DFT results

Compound & Space group & Theory & Remark & Energy of mixing from PdPbF6 and PdSnF6 in the R-3m structure [meV/atom] \\
\hline
rhombohedral Pd₂SnPbF₁₂ & R3̄m, #166 & HSE06 & doubtful: the cell and its end members may not have kept one structure & -0.237 \\